In1 Ta3 (P4/mmm, tetragonal) / r2SCAN+rVV10 / density: 14.75 g/cm³ / energy above competing phases: -1 meV/atom / cohesive energy: 6.93 eV/atom / states at Fermi level: 0.48 per eV per atom
Zn2SiS4 (I-4) / r²SCAN / volume: 20.0 Å³/atom